Computed values

| Compound | Symmetry | System | Theory | Remark | Result |
|---|---|---|---|---|---|
| low-density non-crystalline InGaZnO$_4$ (mass density 5.53 g/cm³) | - | 10 O atoms (those within 4 Å of the defect) at interstitial H (charge -1; as H on metal; nearest metals Ga at 1.5 Å, Ga at 2.5 Å, Zn at 2.8 Å, Ga at 3.3 Å and Ga at 3.4 Å) | r2SCAN meta-GGA | not checked against measurements; a learned potential made the glass; usually not the lowest form at this charge; includes a lasting rearrangement of the glass; without the cell's charged background, about 0.2 eV higher per unit of positive charge | mean O 1s ΔBE (initial state, same atoms, defective minus defect-free) -0.05 eV |
| amorphous SiO2 with 4.1 OH per nm² | - | reaction O-SiH3* + H2O → O-SiH2(OH)* + H2 (co-reactant's ligand exchange; following O-H* + SiH3(NiPr2) → O-SiH3* + HNiPr2; the grafted Si is bonded to one O of the surface), 1.45 nm² cell | r2SCAN+rVV10 | one patch of a glass that a learned potential made | bond distance of the new Si-O bond in the product state 1.64 angstrom; bond distance of the new H-O bond in the product state 0.98 angstrom |
| gaseous WF5Cl | - | name: chloropentafluorotungsten | ωB97M-V without VV10//ωB97X-D3(BJ) | - | electric dipole moment 0.85 D |
| polar orthorhombic (Pca21) HfO$_2$ with Ca on 3.12% of the cation sites and compensating vacancies on 1.56% of the O sites | - | ε = -1% (biaxial), (001) film, Hf$_{31}$CaO$_{63}$ SQS supercell, uniform P reversal along the tetragonal-mediated path | DFT (PBEsol) | not checked against measurements | polarisation switching barrier 63.7 meV per formula unit; ΔE(reversed − initial), same dopant site occupancy 17.4 meV per formula unit; P$_{sp}$ (half the switching charge along c) 52.7 μC cm⁻² |
| P42/nmc tetragonal Hf$_{0.5}$Zr$_{0.5}$O$_2$, Gd on 6.25% of cation sites, compensating O vacancies on 1.56% of O sites | - | film constrained in plane to the (111) net of the polar phase, biaxially strained by +3%, own lowest-energy orientation, alloy modeled by one Hf$_{15}$Zr$_{15}$Gd$_2$O$_{63}$ SQS | DFT-LDA | not checked against measurements; the tetragonal cell is distorted, and is tetragonal only on average | average high-frequency dielectric constant ε$_∞$ 5.25 |
| cubic diamond (C) | - | Sr$_\text{C}$ center, charge state -1, 1 unpaired electron | r2SCAN meta-GGA | its structure depends on the supercell's size | Sr displacement from the ideal lattice site 0.25 angstrom |
| bare (100) face of TiN | - | reaction [C4H9S]* + SiH2I2 → I* + [C4H9S]SiH2I at a full inhibitor layer of butanethiol (bound by BuSH → C4H9S* + ½ H2; 5.6 per nm²), in-plane cell area 1.78 nm², pressure of the gas 10 Pa | transition-state theory on rev-vdW-DF2//r2SCAN+rVV10 | not checked against measurements; a higher saddle may lie on the way; an unconfirmed saddle; other bonds change too; the reference layer relaxed to a lower form; with estimated vibrations | k$_B$ T² d ln k/dT for the reaction from the adsorbed state at 400 °C 1.94 eV; base-10 logarithm of the unimolecular rate constant from the adsorbed state in s⁻¹ at 400 °C -1.1; log10(k$_{rev}$/s⁻¹) at 400 °C 1.4; base-10 logarithm of the reactive sticking coefficient, 400 °C -17.1 |
| amorphous Al$_2$O$_3$ with 7.2 OH/nm² | - | reaction [C3H7O]* + MoO2Cl2 → Cl* + [C3H7O]MoO2Cl at a full inhibitor layer of isopropanol (bound by iPrOH + OH* → C3H7O* + H2O; 3.6 per nm²), in-plane cell area 1.11 nm² | rev-vdW-DF2//r2SCAN+rVV10 | not checked against measurements; from a constrained structure, not a true saddle; one patch of a glass that a learned potential made; the constraint may raise the top; the slab has a lower form; the true top may be higher | transition-state energy relative to the separated reactants 0.30 eV; energy barrier with respect to the adsorbed state 0.61 eV |
| OH/Cu$_2$O(111) adsorption system with a bare substrate | - | 0.81 intact molecules per nm² | r2SCAN+rVV10 | the gap nearly closes, so it's sensitive to the cell and method; distant slab atoms move, so it may depend on the cell's size; the surface is metastable, as it has a lower form | Q$_{Bader}$(adsorbate), net -0.56 e; vacuum-level change caused by the adsorbate -0.01 eV; absolute net spin population of the adsorbate from Hirshfeld analysis 0.10 Bohr magnetons |
| (3-aminopropyl)triethoxysilane adsorbed on Si(100)-(2×1), with one OH and one H on each dimer, and every OH on the same side of the row | - | 0.42 intact molecules per nm² | r2SCAN+rVV10 | - | d$_{min}$(H···N) for O-H···N hydrogen bonds donated by the surface 1.65 angstrom; largest Si-O bond length change upon adsorption -0.015 angstrom; largest C-O bond length change upon adsorption 0.014 angstrom; largest Δd(C-C) on adsorption 0.010 angstrom |
| tricarbonyl(1,3-cyclohexadiene)ruthenium adsorbed on amorphous Si2N2O with 1.7 NH2, 3.4 OH and 3.4 NH per nm² | - | coverage 0.85 per nm², intact | ωB97M-V//r2SCAN+rVV10 | not checked against measurements; one small patch, and a learned potential made the glass; the surface is metastable, as it has a lower form | adsorption energy E$_{ads}$ (negative = exothermic) -0.87 eV |
| isolated neutral Hf–Pb atom pair | - | lowest state identified, spin-unrestricted SCF | scalar-relativistic Hartree-Fock | unlike r2SCAN's | N$_α$ − N$_β$ at R = 1.1 Å 4; N$_α$ − N$_β$ at R = 1.3 Å 4; N$_α$ − N$_β$ at R = 1.6 Å 2; N$_α$ − N$_β$ at R = 2.2 Å 4; N$_α$ − N$_β$ at R = 2.4 Å 4 |
| SiF-NH + F⁻ reaction (aq, Si–N cleavage, corner site of the Si$_4$(NH)$_6$ cage model of silicon nitride, other corners bearing H) | - | with 3 extra explicit water molecules and 1 M etchant, via an associative route | ωB97M-V/C-PCM//B3LYP-D4 | this method missed its lab check; ωB97M-V's Si-N barriers are far below those from measured etch rates | Gibbs free energy barrier at 25 °C (largest rise from the reactants or any preceding minimum) 61.8 kJ/mol; log10 of the per-bond transition state theory rate in s⁻¹ at 25 °C in 1 M etchant 2.0 |
| Si0.5Ge0.5(100), with OH on each dimer's Si and H on its Ge, on alternate sides of the row | - | reaction Ge-H* + BuSH → Ge-SBu* + H2 (BuSH = butanethiol), in-plane cell area 1.22 nm² | r2SCAN+rVV10 | one random arrangement of the alloy | product-state length of the newly formed S–Ge bond 2.26 angstrom |
| a free-standing (001) film of 6 cation layers cut from monoclinic (P21/c) ZrO2 | - | with 2 × (O added as a peroxide) on each face per 27 Å² cell | r2SCAN+rVV10 | not checked against measurements | layer-averaged bond length for cation layer 1 (layer 1 outermost, both faces averaged) 2.119 angstrom; layer-averaged bond length for cation layer 2 (layer 1 outermost, both faces averaged) 2.137 angstrom; layer-averaged bond length for cation layer 3 (layer 1 outermost, both faces averaged) 2.139 angstrom |
| a-InGaZnO (In:Ga:Zn = 1:2:1) | - | O atom (bonded to 1 In, 1 Ga and 1 Zn; 2.97 Å from the defect) at an O vacancy holding one H (charge +1; as H on metal; the missing O was bonded to 1 Ga and 3 Zn; nearest metals Zn at 1.7 Å, Zn at 1.9 Å, Zn at 2.1 Å, Ga at 2.7 Å and In at 3.5 Å) | r2SCAN meta-GGA | not checked against measurements; a learned potential made the glass; without the cell's charged background, about 0.2 eV higher per unit of positive charge; with the core hole its sign may differ | O 1s BE shift (initial state only) vs. mean O BE of the defect-free film 0.20 eV; defect-induced initial-state shift in the O 1s binding energy of the same atom 0.07 eV |
| gaseous ZnEt(OMe) | - | name: ethyl(methoxo)zinc | ωB97X-D3(BJ) | - | Hirshfeld atomic charge of Zn 0.55 e; Hirshfeld fragment charge of C2H5 -0.19 e; methoxo ligand charge (Hirshfeld) -0.36 e |
| antipolar orthorhombic (Pbca) ZrO$_2$ doped with 18.8 cat.% Dy, charge-compensated by oxygen vacancies on 4.69% of the O sites | - | fully relaxed, single Zr$_{26}$Dy$_6$O$_{61}$ SQS | r2SCAN+rVV10 | the antipolar phase is strongly distorted; a more distorted form of the stress-free antipolar phase is lower | CN_eff(Dy) 6.8; average bond length of Dy 2.310 angstrom; CN_eff(Zr) 6.6; average bond length of Zr 2.143 angstrom; CN_eff(O) 3.4; average bond length of O 2.164 angstrom |
| hydrogen-terminated 4H-SiC (000-1) with bilayer-height steps | - | reaction H* + H* → H2(g) (recombinative desorption) at two neighbouring atoms of a step's edge (Si-H and Si-H), in-plane supercell area 2.62 nm² | RPBE//r2SCAN+rVV10 | r2SCAN+rVV10 missed its lab check on barriers; a spin crossing wasn't calculated | activation barrier 2.91 eV; reverse barrier height with respect to the products in their adsorbed state 0.10 eV; maximum uphill energy along the full pathway through desorption, from any state to any later one 2.91 eV |
| layered hexagonal phase of GaN containing zinc at 25% and niobium at 12.5% of the cation sites, constrained to stay flat | - | fully relaxed, single Ga$_{30}$Zn$_{12}$Nb$_6$N$_{48}$ SQS | DFT (PBEsol) | not checked against measurements | lattice parameter a 3.356 angstrom; lattice constant c 4.717 angstrom |
| amorphous In-Ga oxide (In:Ga = 3:1) | - | O atom (bonded to 4 In at 2.06 to 2.33 Å), defect-free, quenched sample 2 | r2SCAN meta-GGA | such values missed their lab check; a learned potential made the glass | ¹⁷O quadrupolar coupling constant C_Q -2.90 MHz; EFG asymmetry parameter η 0.29 |
| gaseous TiF | - | name: titanium monofluoride | ωB97X-D3(BJ) | - | Hirshfeld atomic charge of Ti 0.32 e; Hirshfeld atomic charge of F -0.32 e; integrated spin density on the Ti atom (Hirshfeld partitioning) 2.97; integrated spin density on the F atom (Hirshfeld partitioning) 0.03 |
| InGaZnO$_4$ in the R3m structure with 11.1% Zr occupancy of the Zn positions (dopant density 1.4×10²¹ cm⁻³) | - | layered Ga/Zn ordering, periodically repeated neutral impurities, r2SCAN lattice of the pure host crystal, spin-orbit coupling not included | HSE06 on r2SCAN geometries | not checked against measurements | Fermi velocity relative to that of the undoped band, corrected for supercell zone folding 1.03; spectral weight retained by the unfolded band at E$_F$ 96 %; site-projected band weight on Zr (Fermi surface) 1.0 %; projected weight of the undoped band on the atom to be replaced, at the Fermi surface 1.2 % |
| diamond-cubic Ge | Fd-3m, no. 227 | Co$_\text{i}$ center | DD-RSH-CAM | this charge state isn't settled | distance between Co and its nearest neighbor Ge in the +1 charge state 2.48 angstrom |